First-principles data

According to PET-MAD-S 1.6 (machine-learned potential), MoRu3Cu2 intermetallic [P4/mmm, no. 123] has a minimum optical phonon frequency ω_min at the Γ point (imaginary modes negative) of 64.79 cm⁻¹.
According to MACE-MPA-0 (machine-learned potential), Pt5Ag intermetallic [P4/mmm, no. 123] has a minimum optical phonon frequency ω_min at the Γ point (imaginary modes negative) of 42.28 cm⁻¹.
According to PBEsol, LuK3BrCl5 [P1, no. 1] has a minimum optical phonon frequency ω_min at the Γ point (imaginary modes negative) of 37.26 cm⁻¹, a one-third of the trace of the high-frequency dielectric tensor of 2.595 and a directionally averaged long-wavelength refractive index of 1.611.
According to PBEsol, Si3C2 [Cm, no. 8] (biaxially strained by +1.6% in the (001) plane) has a minimum optical phonon frequency ω_min at the Γ point (imaginary modes negative) of 154.6 cm⁻¹.
At the PBEsol level, the magnesium zirconium nitride Mg2ZrN2 [P-3m1, no. 164] (-3% uniaxial deformation along [0001], cell otherwise fixed) shows a minimum optical phonon frequency ω_min at the Γ point (imaginary modes negative) of 183.5 cm⁻¹.
At the PBEsol level, the magnesium zinc telluride MgZn2Te3 [Pmn21, no. 31] shows a minimum optical phonon frequency ω_min at the Γ point (imaginary modes negative) of 32.94 cm⁻¹, a lattice thermal conductivity at room temperature, averaged over x, y and z of 9.258 W m⁻¹ K⁻¹ and a mean κ_lat of the monoisotopic crystal at room temperature of 9.517 W m⁻¹ K⁻¹.
According to HISS, HfSeH2 [R3m, no. 160] has a minimum optical phonon frequency ω_min at the Γ point (imaginary modes negative) of 180.7 cm⁻¹.
According to r2SCAN, SrSnO3 [Imma] (+4.5% shear strain between [001] and [100]) has a minimum optical phonon frequency ω_min at the Γ point (imaginary modes negative) of 41.44 cm⁻¹, a one-third of the trace of the high-frequency dielectric tensor of 3.975 and a directionally averaged long-wavelength refractive index of 1.994.
At the PET-OMat-S (machine-learned potential) level, NbAu [P4/mmm] shows a minimum optical phonon frequency ω_min at the Γ point (imaginary modes negative) of 119.6 cm⁻¹.
According to r2SCAN, B1 MgO (uniaxial [110] strain of +0.8%) has a minimum optical phonon frequency ω_min at the Γ point (imaginary modes negative) of 386.6 cm⁻¹.
At the PET-OMat-S (machine-learned potential) level, TaNbMo2 [Pm] shows a minimum optical phonon frequency ω_min at the Γ point (imaginary modes negative) of 139.7 cm⁻¹.
According to vdW-DF2, ThOHCl [R-3m, no. 166] has a minimum optical phonon frequency ω_min at the Γ point (imaginary modes negative) of 62.17 cm⁻¹.